Simulation summary

Crystal & System & Theory & Remark & Cl 2p3/2 core-level shift with respect to Hf-bound Cl in gaseous HfCl4 [eV] & Cl 2p3/2 CLS in the initial-state approximation, relative to Cl bonded to Hf in isolated HfCl4 molecules [eV] & Final-state term of ΔBE(Cl 2p3/2) vs. gas-phase HfCl4 (reference Cl bonded to Hf) [eV] \\
\hline
SiO2(101) (α-cristobalite, single SiOH: 4.9 nm⁻²) & Cl atom (in Cl3HHfLaO2; bonded to Hf; one of 2 alike) of the adsorbed product of the step La-O-H* + HfCl4 → La-O-HfCl3* + HCl (earlier: LaCp3 binds at O-H and loses Cp as CpH, then H2O replaces the grafted group's Cp with OH, releasing CpH (twice)), adsorbate coverage of 0.61 per nm² & r²SCAN ΔSCF on r²SCAN+rVV10 geometries & not checked against measurements; the product may have lower forms & -1.59 & -1.01 & -0.58 \\